Calculations on neutral palladium on the vanadium site (Pd_V) (site 2 of 7) in V13Pd3 in Amm2 (Pd-rich limit, 32-atom supercell) with HSE06 (remark: doubtful: it includes the strain energy of another functional's geometry) yield a formation energy of -0.93 eV.

With MACE-MPA-0 (machine-learned potential), we obtain for a neutral vacant antimony site (VSb) (site 4 of 4) in ordered AlP0.125As0.375Sb0.5 in Pm (32-site supercell, all Δμ = 0 relative to the elemental phases) a formation energy of 2.66 eV.